DFT results

With r2SCAN+rVV10, we obtain for triclinic C4H8CuO6 (No. 2) an average atomic basin volume of copper from Bader analysis of 9.2 Å³, an average atomic basin volume of hydrogen from Bader analysis of 4.0 Å³, an average atomic basin volume of carbon from Bader analysis of 6.8 Å³ and an average atomic basin volume of oxygen from Bader analysis of 16.4 Å³. Calculations on LiGdPtSn (F-43m) with DFT (r2SCAN) yield an average atomic basin volume of lithium from Bader analysis of 3.6 Å³, an average atomic basin volume of gadolinium from Bader analysis of 17.8 Å³, an average atomic basin volume of platinum from Bader analysis of 28.3 Å³ and an average atomic basin volume of tin from Bader analysis of 26.9 Å³. With DFT (r2SCAN), we obtain for rhombohedral NiCo3Sb12 (No. 148) an average atomic basin volume of cobalt from Bader analysis of 13.7 Å³, an average atomic basin volume of nickel from Bader analysis of 14.1 Å³ and an average atomic basin volume of antimony from Bader analysis of 26.6 Å³. Calculations on tetragonal IrCo2O6 (No. 136) with r2SCAN+U yield an average atomic basin volume of cobalt from Bader analysis of 7.0 Å³, an average atomic basin volume of iridium from Bader analysis of 10.6 Å³ and an average atomic basin volume of oxygen from Bader analysis of 9.9 Å³. Calculations on GaGeMoO6 (P42nm) with r2SCAN+U yield an average atomic basin volume of gallium from Bader analysis of 6.9 Å³, an average atomic basin volume of germanium from Bader analysis of 6.1 Å³, an average atomic basin volume of molybdenum from Bader analysis of 9.3 Å³ and an average atomic basin volume of oxygen from Bader analysis of 11.5 Å³. Calculations on La2FeCuN (P4/mmm) with DFT (r2SCAN) yield an average atomic basin volume of lanthanum from Bader analysis of 22.8 Å³, an average atomic basin volume of iron from Bader analysis of 17.6 Å³, an average atomic basin volume of copper from Bader analysis of 25.4 Å³ and an average atomic basin volume of nitrogen from Bader analysis of 12.4 Å³. Calculations on monoclinic Zn3NaRbO4 (No. 8) with DFT (r2SCAN) yield an average atomic basin volume of rubidium from Bader analysis of 22.0 Å³, an average atomic basin volume of sodium from Bader analysis of 8.2 Å³, an average atomic basin volume of zinc from Bader analysis of 11.3 Å³ and an average atomic basin volume of oxygen from Bader analysis of 14.8 Å³. Calculations on monoclinic Al4AgLa (No. 12) with DFT (r2SCAN) yield an average atomic basin volume of lanthanum from Bader analysis of 23.8 Å³, an average atomic basin volume of silver from Bader analysis of 28.1 Å³ and an average atomic basin volume of aluminum from Bader analysis of 17.7 Å³. Calculations on triclinic C8H5BF3IO4 (No. 2) with r2SCAN+rVV10 yield an average atomic basin volume of carbon from Bader analysis of 9.6 Å³, an average atomic basin volume of hydrogen from Bader analysis of 5.3 Å³, an average atomic basin volume of boron from Bader analysis of 2.0 Å³, an average atomic basin volume of oxygen from Bader analysis of 16.8 Å³, an average atomic basin volume of iodine from Bader analysis of 27.8 Å³ and an average atomic basin volume of fluorine from Bader analysis of 15.2 Å³. Calculations on monoclinic TaNpLa2N6 (No. 14) with DFT (r2SCAN) yield an average atomic basin volume of lanthanum from Bader analysis of 18.4 Å³, an average atomic basin volume of neptunium from Bader analysis of 13.5 Å³, an average atomic basin volume of tantalum from Bader analysis of 9.8 Å³ and an average atomic basin volume of nitrogen from Bader analysis of 13.1 Å³. Calculations on CsGaCrF6 (Imma) with r2SCAN+U yield an average atomic basin volume of cesium from Bader analysis of 37.7 Å³, an average atomic basin volume of gallium from Bader analysis of 6.4 Å³, an average atomic basin volume of chromium from Bader analysis of 10.3 Å³ and an average atomic basin volume of fluorine from Bader analysis of 14.6 Å³. Calculations on monoclinic Au2BaAs2 (No. 12) with DFT (r2SCAN) yield an average atomic basin volume of barium from Bader analysis of 26.2 Å³, an average atomic basin volume of gold from Bader analysis of 25.0 Å³ and an average atomic basin volume of arsenic from Bader analysis of 22.9 Å³. Calculations on cubic TcYb2H6 (No. 225) with DFT (r2SCAN) yield an average atomic basin volume of ytterbium from Bader analysis of 14.8 Å³, an average atomic basin volume of technetium from Bader analysis of 16.3 Å³ and an average atomic basin volume of hydrogen from Bader analysis of 7.2 Å³. With DFT (r2SCAN), we obtain for monoclinic Al4Sc2Ba6O15 (No. 13) an average atomic basin volume of barium from Bader analysis of 22.8 Å³, an average atomic basin volume of scandium from Bader analysis of 8.6 Å³, an average atomic basin volume of aluminum from Bader analysis of 3.6 Å³ and an average atomic basin volume of oxygen from Bader analysis of 15.7 Å³. Calculations on hexagonal AuZr3C2 (No. 194) with DFT (r2SCAN) yield an average atomic basin volume of zirconium from Bader analysis of 12.7 Å³, an average atomic basin volume of gold from Bader analysis of 26.5 Å³ and an average atomic basin volume of carbon from Bader analysis of 14.8 Å³. Calculations on triclinic VNaI4 (No. 2) with r2SCAN+U+rVV10 yield an average atomic basin volume of sodium from Bader analysis of 9.6 Å³, an average atomic basin volume of vanadium from Bader analysis of 11.9 Å³ and an average atomic basin volume of iodine from Bader analysis of 46.5 Å³. With DFT (r2SCAN), we obtain for Pd14AgSn (P4/mmm) an average atomic basin volume of palladium from Bader analysis of 15.4 Å³, an average atomic basin volume of silver from Bader analysis of 14.8 Å³ and an average atomic basin volume of tin from Bader analysis of 14.8 Å³. With DFT (r2SCAN), we obtain for Hf5Mn4Pt (P4/mmm) an average atomic basin volume of hafnium from Bader analysis of 14.8 Å³, an average atomic basin volume of manganese from Bader analysis of 17.7 Å³ and an average atomic basin volume of platinum from Bader analysis of 22.6 Å³. Calculations on tetragonal Sn4AuNi3La2 (No. 115) with DFT (r2SCAN) yield an average atomic basin volume of lanthanum from Bader analysis of 22.7 Å³, an average atomic basin volume of nickel from Bader analysis of 17.0 Å³, an average atomic basin volume of gold from Bader analysis of 24.2 Å³ and an average atomic basin volume of tin from Bader analysis of 22.8 Å³. Calculations on tetragonal InCu5 (No. 123) with DFT (r2SCAN) yield an average atomic basin volume of copper from Bader analysis of 12.3 Å³ and an average atomic basin volume of indium from Bader analysis of 17.5 Å³. Calculations on orthorhombic Ga2TaHf3 (No. 42) with DFT (r2SCAN) yield an average atomic basin volume of hafnium from Bader analysis of 16.8 Å³, an average atomic basin volume of tantalum from Bader analysis of 22.8 Å³ and an average atomic basin volume of gallium from Bader analysis of 19.6 Å³. With DFT (r2SCAN), we obtain for marcasite-type manganese diantimonide an average atomic basin volume of manganese from Bader analysis of 13.8 Å³ and an average atomic basin volume of antimony from Bader analysis of 29.6 Å³. Calculations on tetragonal InAu2Dy2 (No. 127) with DFT (r2SCAN) yield an average atomic basin volume of dysprosium from Bader analysis of 16.7 Å³, an average atomic basin volume of gold from Bader analysis of 27.3 Å³ and an average atomic basin volume of indium from Bader analysis of 27.6 Å³. Calculations on orthorhombic Al4PdMn3 (No. 47) with DFT (r2SCAN) yield an average atomic basin volume of manganese from Bader analysis of 15.7 Å³, an average atomic basin volume of palladium from Bader analysis of 22.9 Å³ and an average atomic basin volume of aluminum from Bader analysis of 10.4 Å³. Calculations on tetragonal ScAuTe2 (No. 113) with r2SCAN+rVV10 yield an average atomic basin volume of gold from Bader analysis of 25.6 Å³, an average atomic basin volume of scandium from Bader analysis of 11.9 Å³ and an average atomic basin volume of tellurium from Bader analysis of 32.5 Å³. With DFT (r2SCAN), we obtain for Y2PdSn2 (C2/m) an average atomic basin volume of yttrium from Bader analysis of 17.5 Å³, an average atomic basin volume of palladium from Bader analysis of 25.0 Å³ and an average atomic basin volume of tin from Bader analysis of 31.0 Å³. With DFT (r2SCAN), we obtain for tetragonal Rh6CoCr (No. 123) an average atomic basin volume of chromium from Bader analysis of 9.4 Å³, an average atomic basin volume of cobalt from Bader analysis of 10.2 Å³ and an average atomic basin volume of rhodium from Bader analysis of 14.6 Å³. Calculations on cubic RhVNb6 (No. 200) with DFT (r2SCAN) yield an average atomic basin volume of niobium from Bader analysis of 16.9 Å³, an average atomic basin volume of vanadium from Bader analysis of 14.4 Å³ and an average atomic basin volume of rhodium from Bader analysis of 21.6 Å³. With DFT (r2SCAN), we obtain for orthorhombic SnSr2N2 (No. 64) an average atomic basin volume of strontium from Bader analysis of 18.2 Å³, an average atomic basin volume of tin from Bader analysis of 25.8 Å³ and an average atomic basin volume of nitrogen from Bader analysis of 19.3 Å³. With DFT (r2SCAN), we obtain for IrPd3Al4 (P4/mmm) an average atomic basin volume of iridium from Bader analysis of 24.3 Å³, an average atomic basin volume of palladium from Bader analysis of 21.4 Å³ and an average atomic basin volume of aluminum from Bader analysis of 5.9 Å³. Calculations on hexagonal Ga2Ti3Zr3Si (No. 189) with DFT (r2SCAN) yield an average atomic basin volume of zirconium from Bader analysis of 16.8 Å³, an average atomic basin volume of titanium from Bader analysis of 13.2 Å³, an average atomic basin volume of gallium from Bader analysis of 24.7 Å³ and an average atomic basin volume of silicon from Bader analysis of 24.8 Å³. With DFT (r2SCAN), we obtain for monoclinic BiYbO4 (No. 13) an average atomic basin volume of ytterbium from Bader analysis of 11.8 Å³, an average atomic basin volume of bismuth from Bader analysis of 13.1 Å³ and an average atomic basin volume of oxygen from Bader analysis of 12.8 Å³.